[mBEEF] Pd1 Si1 Ti1 (No. 62), Al incorporated on the Si sublattice (Al_Si), 1 in 8: computed gap between filled and empty levels = 0.000 eV
[r²SCAN] SrBi2O6 (P-31m), Co substituting for Bi, 1 in 6: computed gap between filled and empty levels = 0.485 eV
[r²SCAN] Cu1 F6 Si1 (No. 2), O incorporated on the F sublattice (O_F) (site 1 of 3), 16.7% O: computed gap between filled and empty levels = 1.076 eV
[vdW-DF3-opt1] ordered Sn0.375Ge0.25Si0.375 (No. 156): computed gap between filled and empty levels = 0.000 eV